[r2SCAN+rVV10] SiAsCl (Pmn21): lowest optical phonon frequency at Γ = 40 1/cm, maximum zone-center phonon frequency with LO-TO splitting = 580 1/cm
[r²SCAN] ruthenium osmium aluminum boride (Ru2Os3AlB4) (Pmmm): formation energy per atom = -0.23 eV per atom
[r2SCAN+rVV10] LiBiCl4 (P2/c): calculated density = 4.00 g/cc, energy relative to competing phases = 11 meV atom⁻¹, cohesive energy = 3.08 eV per atom
[an independent-particle absorption spectrum (r2SCAN+rVV10, shifted to HSE06's gap)] RbTaO2Cl2 (P4/mmm), gap: HSE06, wavelength: 589, thickness: 500: calculated offset of the absorption edge above E_g = 1.10 eV, variation of the optical absorption onset with polarisation = 0.44 eV, absorption coefficient at 589 nm = 0.00 per μm, theoretical maximum solar cell efficiency for a film 500 nm thick = 0.0 %, real refractive index (589 nm) = 1.96, birefringence at a wavelength of 589 nm = 0.112
[r²SCAN] Mn3CuAu (I4mm): √⟨v_F²⟩ = 5.31 10⁵ m/s
[r2SCAN+rVV10, from the optical spectrum] potassium molybdenum sulfide (KMo3S3) (P6_3/m), wavelength: 633, thickness: 10: Drude plasma energy ħω_p = 1.87 eV
[HSE] LaSeCl (Pnma): calculated VBM–CBM gap = 2.09 eV
[r2SCAN+rVV10] RbAuP (C2/m): calculated direct gap E_g^dir = 1.11 eV
[r2SCAN, of the electrons alone] KSr2NF2 (P-3m1): optical anisotropy Δn = 0.206, refractive index n = 1.851
[r2SCAN+rVV10] Ba-Ca-Hg compound Ba2CaHg2 (P4/mbm): calculated density = 6.30 g/cc, energy relative to competing phases = 52 meV atom⁻¹, cohesive energy = 2.09 eV per atom, Fermi-level density of states = 0.93 per eV per atom
[HSE] Li3B7O12 (P-1): calculated direct gap E_g^dir = 7.50 eV
[r2SCAN+rVV10] Hf4ON4 (Cm): calculated VBM–CBM gap = 0.00 eV
[r2SCAN+rVV10] LuB2C (Pbam): transport spin polarisation P_t (negative for minority spin) = 0.0 %, √⟨v_F²⟩ = 5.99 10⁵ m/s, lowest intraband plasma frequency over all polarization directions = 3.42 eV, resistivity–mean free path product = 18.4 10⁻¹⁶ Ω m², (ρλ)_min (best transport axis) = 13.0 10⁻¹⁶ Ω m², highest ρλ among the transport axes = 28.8 10⁻¹⁶ Ω m²
[r2SCAN+rVV10] K2Pb2O3 (I213): static relative permittivity = 9.7
[r²SCAN] strontium iron hydride (Sr2FeH6) (Fm-3m): average volume per atom = 11.3 Å^3/atom
[HSE] barium hafnium tin oxide (Ba2HfSnO6) (I4/mmm): formation energy per atom = -2.87 eV per atom
[r2SCAN+U] potassium strontium cobalt oxide (KSrCo2O4) (I-4): net spin moment = 0.12 μ_B/atom
[r²SCAN] lanthanum bismuth oxide (LaBi2O6) (P-31m): formation energy per atom = -1.70 eV per atom
[r²SCAN] Li-Pd-Ag compound Li2PdAg3 (P-3m1): electrical resistivity of a square nanowire 8 nm wide at room temperature (r2SCAN) = 7.1 micro-ohm cm
[r²SCAN] Li9Cu5Si5 (R3m): formation energy per atom = -0.28 eV per atom
[HSE] rubidium mercury scandium telluride (RbHgScTe3) (Cmcm): calculated VBM–CBM gap = 1.47 eV
[HSE] TlFeOF2 (P4/mmm): calculated direct gap E_g^dir = 2.78 eV
[phonons alone in PBEsol, at 300 K] Hf2CS MAX phase (P6_3/mmc): electron MFP at room temperature = 25.2 nm
[r2SCAN+D4] ZrCl4 (Fdd2): calculated direct gap E_g^dir = 3.60 eV